Computed values

Formula & Symmetry & Case & Method & Wavenumber of the lowest-lying optical phonon at the Brillouin zone centre (negative if imaginary) [cm⁻¹] \\
\hline
rhombohedral Sb & R-3m & -2.25% uniaxial strain along [1-100], other dimensions held & SevenNet-l3i5 (machine-learned potential) & 96.23 \\
Pb4SSe3 & P4/mmm & -1.5% uniaxial strain along [001] & PET-OMat-S (machine-learned potential) & -41.17 \\
TaMoN$_{2}$ & P4/mmm, tetragonal & - & MACE-MPA-0 (machine-learned potential) & -231.4 \\
YCd3 & Fm-3m & at 1 GPa & PBEsol & 102.5 \\